DFT results

Calculations on Ag_Pd in a-Pd80Si20 (average over sites) with RPBE on r2SCAN geometries (remark: not checked against measurements; a learned potential made the glass; only 2 sites gave a value; sites were chosen for an easy hop of the host's atom) yield a migration barrier into a neighboring Pd vacancy of 0.21 eV.